Computed values

When an O atom (bonded to 2 In and 1 Ga; 3.48 Å from the defect) at interstitial H (charge -1; as a hydroxyl; nearest metals Zn at 2.3 Å, Zn at 2.4 Å, Ga at 3.0 Å, In at 3.0 Å and Zn at 3.0 Å) in low-density amorphous InGaZnO4 (5.53 g/cm³) is calculated with HSE06 on r2SCAN geometries (remark: such values missed their lab check; a learned potential made the glass; metals trap two of the electrons, and in HSE06 such forms are almost never as stable as charge +1; includes a lasting rearrangement of the glass), the ¹⁷O quadrupole coupling constant (C_Q) is 5.50 MHz.